Calculated properties

| compound | symmetry | theory | non-SOC r2SCAN band gap [eV] |
|---|---|---|---|
| C3H19NNa2O12P2 | P-1 | r²SCAN | 5.16 |
| C16H14O7 | P-1 | r²SCAN | 1.95 |
| Cs2ThCl8 | C2/m | r²SCAN | 3.26 |
| C17H13F4NO | P-1 | r²SCAN | 2.90 |
| C20H32CdN4O6S2 | P-1 | r²SCAN | 3.09 |
| C10H8FNO4 | P-1 | r²SCAN | 1.67 |
| MgHBr | Pbca | r²SCAN | 4.75 |
| Rb2LiGaBi2 | Ibam | r²SCAN | 0.58 |
| HgScBr3 | R-3 | r²SCAN | 1.43 |
| rubidium lead trichloride (RbPbCl3) | R-3 | r²SCAN | 4.08 |
| C7H4BrNO3 | P2_1/c | r²SCAN | 2.56 |
| Y(OH)2Br | P2_1/m | r²SCAN | 4.36 |